Simulation summary

Compound  Space group  Functional  Onset of strong absorption (10 per μm) [eV]  Reflectance at 589 nm [%]  Refractive index at 589 nm  Refractive index at 193 nm  Extinction coefficient at 193 nm
SeZr  I4<sub>1</sub>md  mTASK  0.842  45.45  3.250  2.348  1.691